Formula; Theory; Result
P4/nmm WO3(001) on I-4 ZnGa2S4(100); r²SCAN+rVV10 with HSE06 band edges; "VBO (WO3 − ZnGa2S4) -0.90 eV; CBO (WO3 − ZnGa2S4) -2.80 eV"
MgRh deposited on In2AsP (001); r²SCAN; interfacial energy per unit area (γ_int) -0.12 J m-2